Computed values

* H2S/SiO2 (single molecule on a pristine free-standing hexagonal bilayer), saddle-point configuration for penetration: r2SCAN+rVV10 guest harmonic frequency ω (7th highest mode, fixed sheet) 287 cm⁻¹, guest harmonic frequency ω (8th highest mode, fixed sheet) 271 cm⁻¹, ν‡ along the reaction coordinate (sheet held fixed) 171 cm⁻¹